DFT results

| crystal | space group | system | method | remark | lowest diagonal component of the elastic dipole tensor in its principal axes, for charge state +1 and a Fermi level at the valence band edge (positive if it swells the crystal) [eV] | elastic dipole P_mid (intermediate eigenvalue, positive for outward expansion of the crystal), charge +1, EF = VBM [eV] | largest principal elastic dipole component, q = +1, Fermi level referenced to and set at the VBM (positive sign for lattice dilation) [eV] |
|---|---|---|---|---|---|---|---|
| beta-gallia | C2/m | Tc at the Ga position, most stable configuration of each charge state | DD-r²SCAN | the supercell may bias an open shell's anisotropy; not checked against measurements | 3.7 | 5.4 | 5.7 |